The neutral H interstitial (H_i) in Zn4PdPt3Ba2 (space group No. 115) (30-atom simulation cell) was studied in r2SCAN, where its density of states within about 0.4 eV of the Fermi level equals 0.327 states/eV per atom. Y2AsSb (11-20) (space group No. 194) (4.2 Å thick) was studied in r2SCAN, where its electron affinity equals 4.05 eV. Ag substituting for Pd (site 1 of 4) in PtPd9Zn2 (space group P4/mmm) (1 in 36) was studied in r2SCAN, where its lattice constant a equals 3.883 Å, its lattice constant c equals 11.71 Å, its mean distance from the doped site to its 12 nearest neighbours equals 2.793 Å and its change in volume per atom equals 0.312 %. Within HSE03, Mg substituting for Mn in MnPdCu4 (space group F-43m) (1 in 4) is found to have a density of states within about 0.4 eV of the Fermi level of 0.291 states/eV per atom, a spin polarisation near the Fermi level of -5.49 %, a net spin moment of the cell of 14.14 μB and a largest spin moment on one atom of 4.541 μB. Within r2SCAN+SOC, Ga incorporated on the Ta sublattice (Ga_Ta) in L12 Co3Ta (space group No. 221) (1 of 8 replaced) is found to have a substitution energy of 1.14 eV. Within HSE06, Ni2Y4Si3Ge (space group No. 8) is found to have a calculated band gap of 0.00 eV. A neutral Se vacancy (V_Se) (site 1 of 2) in Pb8Se3Te5 (space group No. 115) (vs. pure elements, 32 atoms/cell) was studied in PBEsol, where its formation energy equals 2.29 eV. Al2Pd5Np (space group No. 139) was studied in MS-PBEl (remark: not the ground state), where its density of states within about 0.4 eV of the Fermi level equals 0.654 states/eV per atom, its spin polarisation near the Fermi level equals 62.02 % and its largest spin moment on one atom equals 3.322 μB. Co substituting for Mg in MgAl2O4 spinel (space group Fd-3m) (1 in 8) was studied in PBEsol+DMFT, where its largest lasting moment of a d shell in the paramagnet equals 2.864 μB and its largest instantaneous moment of a d shell equals 2.886 μB. GaSiGe2C3N (space group No. 6) was studied in HSE06, where its calculated band gap equals 3.12 eV. Within r2SCAN, Mo9Ta2 (space group No. 2) is found to have a density of states within about 0.4 eV of the Fermi level of 0.481 states/eV per atom. Within r2SCAN+SOC, a neutral Ga vacancy (V_Ga) (site 2 of 2) in GaMg3 (space group No. 166) (32-atom simulation cell) is found to have a density of states within about 0.4 eV of the Fermi level of 0.350 states/eV per atom.